crystal & space group & case & method & surface formation energy [J m-2] \\
\hline
BiAuTe & C2/c & (112) surface & r2SCAN+rVV10 & 0.52 \\
ordered Ta$_{0.5}$Nb$_{0.5}$N & P-6m2 & (10-10) face & r²SCAN & 2.74 \\